First-principles data

DFT (PBEsol) gives orthorhombic GaInO4Sr in No. 74 a longitudinal sound speed in the polycrystalline material of 5.458 km s⁻¹, a polycrystalline transverse sound velocity of 2.302 km s⁻¹ and a Debye temperature Θ_D from the average sound velocity of 323.6 K.
DFT (PBEsol) gives rhombohedral F3H5Lu8O8 in No. 160 a longitudinal sound speed in the polycrystalline material of 4.857 km s⁻¹, a polycrystalline transverse sound velocity of 2.586 km s⁻¹ and a Debye temperature Θ_D from the average sound velocity of 377.2 K.